Calculated properties

We ran LAK on r2SCAN geometries on an In atom (bonded to 5 O; 3.76 Å from the defect) at an O vacancy (charge +2; the missing O was bonded to 3 In and 1 Ga; nearest metals In at 2.3 Å, In at 2.4 Å, Ga at 2.4 Å, In at 2.5 Å and Ga at 3.7 Å) in amorphous In-Ga-Zn oxide (In:Ga:Zn = 3:2:1) (remark: such values missed their lab check, which had only other elements; a learned potential made the glass) and found that its quadrupole coupling C_Q of ¹¹⁵In is 230 MHz.